Calculated properties

La3Co3Al (Cmcm) was studied in r²SCAN, where its E_form equals -0.11 eV per atom. C17H19NO2 (Cc, no. 9) was studied in r2SCAN+rVV10, where its Bader volume averaged over C sites equals 10.0 Å3, its Bader volume averaged over H sites equals 6.5 Å3, its Bader volume averaged over O sites equals 15.1 Å3 and its Bader volume averaged over N sites equals 9.9 Å3. Cs4H2ClF (Imma, no. 74) was studied in r2SCAN+rVV10 shifted to the HSE06 gap, where its long-wavelength refractive index equals 1.63, its ε∞ equals 2.65, its refractive index at 589 nm equals 1.66, its long-wavelength Δn equals 0.001, its Δn at 589 nm equals 0.001 and its Vd equals 27. CaMnIn4S8 (R3m, no. 160) was studied in r²SCAN, where its occupied S 3p band center relative to the Fermi level equals -2.89 eV. Within r²SCAN, HfAu3 (Pmmn, no. 59) is found to have a ħω_p of 4.72 eV, a vF,rms of 6.25 ×10⁵ m/s, a λ × ρ0 of 14.4 ×10⁻¹⁶ Ω m², a lowest Drude plasma frequency of 3.70 eV, a largest principal value of ωp of 5.72 eV and a product of bulk resistivity and mean free path (ρ0λ) along the optimal axis of 9.81 ×10⁻¹⁶ Ω m². Within r2SCAN+rVV10, C4H5FO2 (P21/c, no. 14) is found to have a hull distance of 218 meV per atom, an atomization energy per atom of 4.71 eV per atom and a volumetric mass density of 1.57 g/cm³. Sc3Cu2Ga3 (Cmcm) was studied in r²SCAN, where its reflectivity at 450 nm equals 42 %, its reflectivity at 550 nm equals 48 %, its reflectivity at 633 nm equals 53 % and its reflectivity at 650 nm equals 54 %. YCrTiO6 (Cc, no. 9) was studied in r2SCAN+U, where its bulk modulus B equals 153 GPa.